Calculated properties

Al1 Si3 Ti4 [I4/mmm] | rev-vdW-DF2 | density of electronic states g(E) within roughly 0.4 eV on either side of the Fermi level 0.615 states/eV per atom
Ga3 La1 Pd1 [I-4m2], neutral gallium vacancy (5-fold site), 25 atoms/cell | PBE | density of electronic states g(E) within roughly 0.4 eV on either side of the Fermi level 0.528 states/eV per atom
ordered Hf0.25Zr0.25Ti0.5N [R-3m], neutral hafnium vacancy, 32 atoms/cell | PBEsol | density of electronic states g(E) within roughly 0.4 eV on either side of the Fermi level 0.357 states/eV per atom
Mo1 Se4 Ta1 [Cm], neutral selenium vacancy (site 2 of 4), 36 atoms/cell | rVV10 | density of electronic states g(E) within roughly 0.4 eV on either side of the Fermi level 0.476 states/eV per atom
Al4 Au1 Cu1 [Cmme] | LDA (remark: doubtful) | density of electronic states g(E) within roughly 0.4 eV on either side of the Fermi level 0.335 states/eV per atom
C1 Ge6 Sn1 [P3m1] | PBE | density of electronic states g(E) within roughly 0.4 eV on either side of the Fermi level 0.078 states/eV per atom
C3 Mo2 W1 [R32] | PBEsol | density of electronic states g(E) within roughly 0.4 eV on either side of the Fermi level 0.204 states/eV per atom
N3 Ta2 Zr1 [P-6m2], chlorine-on-nitrogen substitution (site 3 of 4), doped with 16.7% chlorine | SCAN | density of electronic states g(E) within roughly 0.4 eV on either side of the Fermi level 0.535 states/eV per atom
C14 ZrAl2 [P63/mmc] | PBEsol | density of electronic states g(E) within roughly 0.4 eV on either side of the Fermi level 0.376 states/eV per atom
Co1 Ni1 Si6 Ti1 [P3m1], neutral silicon vacancy (next to 3 Co, 1 Ni and 6 Si), 36 atoms/cell | r2SCAN | density of electronic states g(E) within roughly 0.4 eV on either side of the Fermi level 0.322 states/eV per atom
NbW3S8 [Pmm2], neutral Li interstitial, 24-atom cell | r2SCAN+D3(BJ) | density of electronic states g(E) within roughly 0.4 eV on either side of the Fermi level 0.126 states/eV per atom
Hf3 Se7 Ta1 Te1 [P3m1] | PW91 | density of electronic states g(E) within roughly 0.4 eV on either side of the Fermi level 0.287 states/eV per atom